Formula & Symmetry & System & Functional & Remark & Result \\
\hline
4H-SiC & P63mc & Hf on C's site, 4H polytype, hexagonal (h) C site, neutral, Hf relaxed off the site, like an interstitial beside a vacancy, 1e20 defects/cm³ & r2SCAN + T-matrix and Boltzmann transport & this method missed its lab check & lattice thermal conductivity at 300 K (perpendicular to c) 100 W/(m K); lattice thermal conductivity at 300 K (along c) 95.1 W/(m K) \\
indium gallium zinc oxide (ZnInGaO4) & R3m & Sn incorporated on the Zn sublattice, ordered host, defect charge +2, defect density 1E20/cm³, carrier scattering of phonons omitted, direction-averaged & r2SCAN + T-matrix and Boltzmann transport & this method missed its lab check on dopants that give free carriers; the real, disordered material conducts heat much less well & lattice thermal conductivity at 300 K (with only the defect's mass change) 22.4 W/(m K) \\
wurtzite AlN & P63mc & Cr on Al's site, charge +1, 2 unpaired electrons, no free-carrier scattering, 1e20 defects/cm³, averaged over directions & PBEsol (partly with r2SCAN force constants) + T-matrix and Boltzmann transport & the same calculation in r2SCAN missed its lab check on dopants that give free carriers; the defect's scattering is probably a little low; leaves out scattering by the defect's spin or reorientation & lattice thermal conductivity at 300 K (free paths limited by boundaries to 20 nm) 29.7 W/(m K); lattice thermal conductivity at 300 K (free paths limited by boundaries to 100 nm) 65.5 W/(m K); lattice thermal conductivity at 300 K (free paths limited by boundaries to 1000 nm) 120 W/(m K) \\
β-Ga2O3 & C2/m & Ni on Ga's site, octahedral Ga site, charge -1, 2 unpaired electrons, no free-carrier scattering, 1e20 defects/cm³, axes b < c < a & r2SCAN + T-matrix and Boltzmann transport & this method missed its lab check on dopants that give free carriers; the defect's scattering is probably a little low; leaves out scattering by the defect's spin or reorientation & lattice thermal conductivity at 300 K (along a) 14.0 W/(m K); lattice thermal conductivity at 300 K (along b) 22.5 W/(m K); lattice thermal conductivity at 300 K (perpendicular to a and b) 18.1 W/(m K) \\
cubic BAs & F-43m & interstitial N, charge -1, no free-carrier scattering, 1e20 defects/cm³ & PBEsol (partly with r2SCAN force constants) + T-matrix and Boltzmann transport & the same calculation in r2SCAN missed its lab check on dopants that give free carriers; from a small supercell, whose images affect the defect strongly; rough, as an atom is too loosely held to be harmonic; rough, as it relaxed to another structure than r2SCAN's; that move may be an artifact of one k-point; rough, as its distortion may be an artifact of one k-point & lattice thermal conductivity at 300 K (free paths limited by boundaries to 20 nm) 19.3 W/(m K); lattice thermal conductivity at 300 K (free paths limited by boundaries to 100 nm) 54.6 W/(m K); lattice thermal conductivity at 300 K (free paths limited by boundaries to 1000 nm) 114 W/(m K) \\
zincblende indium phosphide & F-43m & Na incorporated on the In sublattice, charge -2, defect conc. 1E20 cm-3, w/o free-carrier scattering & HSE06 (partly with r2SCAN force constants) + T-matrix and Boltzmann transport & the same calculation in r2SCAN missed its lab check on dopants that give free carriers; the defect's scattering is probably a little low & lattice thermal conductivity at 300 K (free paths limited by boundaries to 20 nm) 3.55 W/(m K); lattice thermal conductivity at 300 K (free paths limited by boundaries to 100 nm) 7.04 W/(m K); lattice thermal conductivity at 300 K (free paths limited by boundaries to 1000 nm) 12.2 W/(m K) \\
cubic diamond (carbon) & - & substitutional Co atom, charge +1, defect conc. 1E20 cm-3, w/o free-carrier scattering & HSE06 (partly with r2SCAN force constants) + T-matrix and Boltzmann transport & the same calculation in r2SCAN missed its lab check on dopants that give free carriers; from a small supercell, whose images affect the defect strongly & lattice thermal conductivity at 300 K (with only the defect's mass change) 729 W/(m K); lattice thermal conductivity at 300 K (with only the defect's force-constant change) 1100 W/(m K) \\
zinc-blende AlAs & F-43m & Co on Al's site, charge -1, 3 unpaired electrons, no free-carrier scattering & PBEsol (partly with r2SCAN force constants) + T-matrix and Boltzmann transport & the same calculation in r2SCAN missed its lab check on dopants that give free carriers; the defect's scattering is probably a little low; leaves out scattering by the defect's spin or reorientation & lattice thermal conductivity at 300 K (1e17 defects/cm³) 70.5 W/(m K); lattice thermal conductivity at 300 K (1e18 defects/cm³) 70.2 W/(m K); lattice thermal conductivity at 300 K (1e19 defects/cm³) 67.4 W/(m K); lattice thermal conductivity at 300 K (1e20 defects/cm³) 51.1 W/(m K); lattice thermal conductivity at 300 K (1e21 defects/cm³) 23.3 W/(m K) \\
α-aluminum oxide & - & Co incorporated on the Al sublattice, neutral defects, 1 × 10²⁰ cm⁻³, directionally averaged & HSE06 (partly with r2SCAN force constants) + T-matrix and Boltzmann transport & the same calculation in r2SCAN missed its lab check & lattice thermal conductivity at 300 K (free paths limited by boundaries to 20 nm) 12.3 W/(m K); lattice thermal conductivity at 300 K (free paths limited by boundaries to 100 nm) 20.3 W/(m K); lattice thermal conductivity at 300 K (free paths limited by boundaries to 1000 nm) 29.7 W/(m K) \\
bixbyite In2O3 & Ia-3 & Mg on In's site, C2-symmetric In site, charge -1, no free-carrier scattering, 1e20 defects/cm³ & HSE06 (partly with r2SCAN force constants) + T-matrix and Boltzmann transport & the same calculation in r2SCAN missed its lab check on dopants that give free carriers & lattice thermal conductivity at 300 K (with only the defect's mass change) 12.3 W/(m K) \\
diamond cubic silicon & Fd-3m & Na in an interstitial position, charge +1, defect conc. 1E20 cm-3, w/o free-carrier scattering & PBEsol (partly with r2SCAN force constants) + T-matrix and Boltzmann transport & the same calculation in r2SCAN missed its lab check on dopants that give free carriers & lattice thermal conductivity at 300 K (free paths limited by boundaries to 20 nm) 11.7 W/(m K); lattice thermal conductivity at 300 K (free paths limited by boundaries to 100 nm) 23.7 W/(m K); lattice thermal conductivity at 300 K (free paths limited by boundaries to 1000 nm) 46.0 W/(m K) \\